Calculated properties

crystal & system & functional & remark & q_IAO(Si) in the ground state [e] \\
\hline
SiO2 on 4H-SiC(1-100) & Si atom (bonded to 3 C at 1.87 to 1.99 Å; 1.9 Å from the defect's centre; 1.8 Å into the 4H-SiC from the interface) at a C vacancy (charge 0; 3.7 Å into the 4H-SiC from the interface) in a stack & HSE & one small model of the interface & 0.69 \\